DFT results

Q: What does harmonic transition-state theory on r²SCAN+rVV10//rev-vdW-DF2 give for BNB* dissociation to BN* + B* at the (10$\bar{1}$5) surface of ruthenium (remark: the same calculation in rev-vdW-DF2 missed its lab check on barriers)?
A: The log10 of the forward rate constant in s⁻¹ (200 °C) is 0.0, the log10 of the forward rate constant in s⁻¹ (300 °C) is 2.3, the log10 of the forward rate constant in s⁻¹ (400 °C) is 3.9 and the log10 of the backward rate constant in s⁻¹ (300 °C, per site at unit coverages) is 0.1.

Task: estimate the ωB97M-V//ωB97X-D3(BJ) result for dissociative electron capture by gaseous HOI to give IO⁻ and atomic hydrogen (remark: not checked against measurements).
Answer: thermochemical threshold energy at 0 K 1.84 eV

Q: What does HSE06 on r²SCAN geometries give for an H atom (of a hydroxyl; nearest O at 1.022 and 1.48 Å; its O has Zn at 2.14 Å (which has 4 O), In at 2.19 Å (5 O), In at 2.23 Å (6 O)) at interstitial H (charge -1; as a hydroxyl; nearest metals Zn at 2.5 Å, In at 2.6 Å, In at 2.7 Å, Zn at 2.8 Å and In at 2.8 Å) in In-Zn-O in the amorphous phase (In:Zn at. ratio 1:1) (remark: such values missed their lab check, which had only other elements; a learned potential made the glass; it may ionize in a larger cell; metals trap two of the electrons, and in HSE06 such forms are almost never as stable as charge +1; includes a lasting rearrangement of the glass)?
A: The quadrupole coupling C_Q of ²H is 0.140 MHz and the field-gradient asymmetry η is 0.03.

Task: estimate the r²SCAN result for a Zn atom (neighbours O at 1.92, 1.98, 2.01 and 2.49 Å; H at 1.68 Å; nearest metal Ga at 2.87 Å; 1.68 Å from the defect) at interstitial H (charge -1; as H on metal; nearest metals Zn at 1.7 Å, Ga at 1.7 Å, Ga at 3.1 Å, Ga at 3.4 Å and Zn at 3.5 Å) in amorphous phase of In-Ga-Zn-O with 2:2:1 cation stoichiometry (remark: not checked against measurements; a learned potential made the glass; usually not the lowest form at this charge; without the cell's charged background, about 0.2 eV higher per unit of positive charge; with the core hole its sign may differ).
Answer: initial-state Zn 1s binding-energy shift (relative to its element's mean in the defect-free film) 0.16 eV and initial-state Zn 1s binding-energy shift (relative to the same atom without the defect) 0.50 eV

Q: What does r²SCAN give for the O$_\text{S}$–V$_\text{S}$ center in 2H-MoS$_{2}$ (2H polytype, at the measured lattice, charge 0, C3v symmetry, local vibrational mode: the 2nd highest of 2, 2-fold degenerate) (remark: may lie within the host's longitudinal optical band)?
A: The share of the mode's kinetic energy (on the defect's O) is 0.88, the share of the mode's kinetic energy (on a Mo 2.04 Å from the defect's O, the highest in share of 3 such) is 0.04, the share of the mode's kinetic energy (on a Mo 2.04 Å from the defect's O, the 2nd highest in share of 3 such) is 0.04 and the share of the mode's kinetic energy (on a Mo 2.04 Å from the defect's O, the 3rd highest in share of 3 such) is 0.04.

Task: estimate the r²SCAN+rVV10 result for Pt(MeCp)Me3 adsorbed on bare W(110) (coverage 0.88 per nm², reacted: split into PtC8H13 (on W) and CH3 (on W), 3 Pt-C bonds opened) (remark: this method missed its lab check; other products may be lower).
Answer: reactive adsorption energy from the gas (negative if exothermic) -4.78 eV

Task: estimate the RPBE//rev-vdW-DF2 result for the reaction cyclo[CH(SiCl3)CHCHCHCH]* → cyclo[CH(SiCl2)CHCHCHCH]* + Cl* on Ni/Si-terminated NiSi(010) (axes b < a < c).
Answer: activation barrier from the adsorbed reactant 1.58 eV and energy of the transition state relative to the gas-phase reactant 0.80 eV

Task: estimate the ωB97M-V//PBE0-D3(BJ) result for the gas-phase reaction AuMe3(PMe3) + NH3 → AuMe2(NH2)(PMe3) + CH4 (remark: not checked against measurements).
Answer: reaction enthalpy at 298 K -5.3 kJ/mol, Gibbs energy of reaction at 298 K and 1 bar -5 kJ/mol, Gibbs energy of reaction at 500 K and 1 bar -5 kJ/mol and Gibbs energy of reaction at 700 K and 1 bar -4 kJ/mol

Q: What does HSE06 on r²SCAN geometries give for a Ga atom (bonded to 4 O; 3.43 Å from the defect) at an O vacancy holding one H (charge +1; as H on metal; the missing O was bonded to 1 In, 1 Ga and 2 Zn; nearest metals Ga at 1.7 Å, Zn at 2.1 Å, Zn at 2.3 Å, In at 2.8 Å and Ga at 3.5 Å) in amorphous phase of In-Ga-Zn-O with 1:3:2 cation stoichiometry (remark: such values missed their lab check; a learned potential made the glass)?
A: The quadrupole coupling C_Q of ⁷¹Ga is 18.7 MHz.

Task: estimate the r²SCAN+rVV10 result for the reaction Si-CH3 + H2O → Si-OH + CH4 of one molecule with one Si-CH3 bond in Si$_{40}$C$_{44}$H$_{60}$ model of a-SiC:H at 42 at% H (at one 1.89 Å bond picked for a low product, with the attacked Si bonded to 3 C and 1 Si, and the leaving C to 3 H and 1 Si at angles of 107°, 107° and 119° to the bond, with the molecule beside it, before it reacts) (remark: the glass is a bond-switching model).
Answer: distance from the attacked Si to the leaving C 1.91 Å, distance from the attacked Si to the molecule's O 2.29 Å, distance from the molecule's O to the transferred H 0.98 Å and distance from the leaving C to the transferred H 2.57 Å

Task: estimate the HSE result for an O atom (bonded to 2 Si at 1.62 to 1.67 Å with an angle of 129°; 5.1 Å from the defect's centre; 0.8 Å into the amorphous SiO2 from the interface) at interstitial H (charge -1; 0.7 Å into the amorphous SiO2 from the interface) in a stack of SiO$_{2}$/Si$_{0.75}$Ge$_{0.25}$(001) stack with the Si$_{0.75}$Ge$_{0.25}$ coherently strained to silicon (remark: one small model of the interface; the alloy is an ordered stand-in).
Answer: intrinsic-atomic-orbital (IAO) charge of O (ground state) -0.90 e

Task: estimate the transition-state theory on rev-vdW-DF2//r²SCAN+rVV10 result for the reaction MoCl5 → MoCl4* + Cl* at a full inhibitor layer of acetylacetone (enol) (bound by Hacac → C5H7O2* + ½ H2; 3.3 per nm²), less one molecule per cell, on clean Mo(110) surface (1.54 nm² slab cell, gas phase at 10 Pa) (remark: not checked against measurements; an unconfirmed saddle; with estimated vibrations).
Answer: Arrhenius activation energy of the reaction from the adsorbed state (400 °C) 0.43 eV, log10 of the rate constant of the reaction from the adsorbed state in s⁻¹ (400 °C) 10.0, log10 of the reverse rate constant in s⁻¹ (400 °C) 12.5 and log10 of the forward rate per site in s⁻¹, ignoring the reverse reaction (400 °C) 4.1

Task: estimate the LDA on r²SCAN+rVV10 geometries result for a free-standing (010) film of 6 cation layers cut from polar orthorhombic (Pca21) HfO2 (polar axis c, with 1 NH3 taken up on each face per 26 Å² cell) (remark: not checked against measurements).
Answer: surface energy (mean of both faces, relative to the crystal and free NH3 at 0 K) 1.02 J/m², energy relative to the bulk monoclinic (P21/c) phase and free NH3 at 0 K 327.5 meV per cation, energy of the crystal that it was cut from relative to the bulk monoclinic (P21/c) phase 48.6 meV per cation and energy change from the bare film (per NH3 taken up, negative if favorable) -1.828 eV

Q: What does PBE0-D3(BJ) give for gaseous WCl5 (remark: spin-orbit coupling is treated only roughly)?
A: The dipole moment is 0.67 D, the HOMO energy is -6.97 eV, the calculated HOMO-LUMO gap is 2.32 eV, the zero-point energy is 17.0 kJ/mol, the standard entropy at 298 K is 407 J/(mol K) and the harmonic wavenumber of the strongest infrared band is 369 cm-1.

Q: What does LC-ωPBE-D3(BJ)/SMD//B3LYP-D4 give for Ge–Ge scission by HF in aqueous media (germanium modeled as the GeHF$_{2}$–GeH$_{3}$ cluster) (3 additional explicit H₂O, etchant at 1 mol L⁻¹, associative reaction path) (remark: this method missed its lab check; the vibrations don't confirm a saddle)?
A: The Gibbs energy of the second transition state relative to the separated reactants (Ge-Ge breaks, 25 °C) is 176.5 kJ/mol.

Task: estimate the RPBE result for H in an interstitial site at the NiAl(110)–Ru(0001) coincidence boundary (areal solute density 1/0.93 nm⁻², commensurate 8:15 surface cells, θ = 30°, ε(Ru) = -0.2%, -2.2%) (remark: not checked against measurements; an idealized interface, with no sites tried inside the Ru).
Answer: segregation energy from an interstitial site in bulk NiAl (negative if bound) (most stable site) -0.60 eV

Task: estimate the r²SCAN result for a Zn atom (bonded to 4 O at 1.92 to 2.00 Å) in amorphous In-Ga-Zn oxide (In:Ga:Zn = 1:3:6) (defect-free, quenched sample 4) (remark: such values missed their lab check; a learned potential made the glass).
Answer: quadrupole coupling C_Q of ⁶⁷Zn 13.9 MHz and field-gradient asymmetry η 0.77

Q: What does r²SCAN on HSE06 geometries give for the Al$_\text{Si}$–F$_\text{O}$ center in alpha-quartz SiO$_{2}$ (charge -1, spin 1/2, about C1 symmetry, nucleus: O with 2 Si at 1.60 to 1.63 Å, 1.63 Å from the atom with the most spin) (remark: this charge is never the stable one)?
A: The quadrupole coupling eQVzz/h of ¹⁷O is -5.22 MHz and the net spin on the atom (in its Voronoi cell) is 0.032 electrons.

Task: estimate the HSE06-D3//r²SCAN+rVV10 result for AlMe3 adsorbed on bare β-Ga2O3(010) (coverage 0.73 per nm², intact) (remark: not checked against measurements; partly dissociated, with a bond stretched by over 18%; counts from the monomer, though the vapour can be largely dimers; the surface is metastable, as it has a lower form; at best metastable, as a reacted form is lower in r2SCAN+rVV10).
Answer: adsorption energy (negative if bound) -2.70 eV

Q: What does HSE06 (relaxed in HSE06) give for oxygen vacancy (V_O) in amorphous indium gallium zinc oxide with In:Ga:Zn = 1:4:1 (174-atom model no. 3, E$_{F}$ = E$_{CBM}$, chemical potential from ½O$_{2}$) (remark: a learned potential made the glass; not checked against measurements)?
A: The lowest formation energy plus long-range migration barrier (charge +2) is 4.46 eV.

Q: What does binary-encounter-Bethe (BEB) theory on Hartree-Fock orbitals with an ωB97M-V threshold give for gaseous CrS2 (name: chromium disulfide) (remark: not checked against measurements; its ionization threshold is unsure; Hartree-Fock's electronic state may differ from DFT's; spin-contaminated)?
A: The total electron-impact ionization cross section at 70 eV is 10.7 Å², the total electron-impact ionization cross section at 100 eV is 10.2 Å², the total electron-impact ionization cross section at 200 eV is 7.92 Å², the total electron-impact ionization cross section at 500 eV is 4.64 Å² and the total electron-impact ionization cross section at 1000 eV is 2.82 Å².

Task: estimate the r²SCAN+rVV10 result for a free-standing (001) film of 8 cation layers cut from polar orthorhombic (Pca21) ZrO2 (polar axis c, with 2 × (O replaced by 2 F) on each face per 27 Å² cell, faces named by its polarization as cut) (remark: not checked against measurements).
Answer: energy of the crystal that it was cut from relative to the bulk monoclinic (P21/c) phase 34.8 meV per cation

Q: What does rev-vdW-DF2 give for the reaction Rh(acac)2* + H* → Rh(acac)* + Hacac* on Al/Rh-terminated RhAl(110) (Hacac: acetylacetone (enol), acac: acetylacetonate) (remark: this method puts whole depositions too far uphill)?
A: The reaction energy (each species adsorbed separately) is 0.16 eV.

Q: What does LDA give for perovskite SrTiO3 ((111) film at +1% biaxial strain, space group Cc, pseudocubic axes a ≤ b ≤ c) (remark: not checked against measurements; functionals disagree on how polar it is; omits the quantum motion that keeps real SrTiO3 non-polar)?
A: The mean polar displacement of Ti along a is 0.028 Å, the mean polar displacement of Ti along b is 0.029 Å and the mean polar displacement of Ti along c is 0.029 Å.